Simulation summary

reaction Rh(C2H4)2(acac)* → Rh(C2H4)2* + acac* on Rh(111) precovered with 1.3 acac per nm², 1.57 nm² cell, acac: acetylacetonate / rev-vdW-DF2 / breaking Rh-O bond distance at the TS: 2.41 angstrom / TS imaginary mode frequency with a frozen slab (absolute value): 33 cm⁻¹ / Bader charge on the adsorbate in the transition state (net): -0.43 e / ZPE correction to E_a,fwd: -0.04 eV